Simulation summary

a-InGaZnO4 (cooling rate 3 K/ps), O atom (bonded to 2 Ga and 2 Zn at 1.86 to 2.10 Å), undefected host, quenched structure no. 5; r2SCAN with semicore states (remark: such values missed their lab check; a learned potential made the glass); electric quadrupole coupling constant C_Q of the O-17 nucleus: 3.47 MHz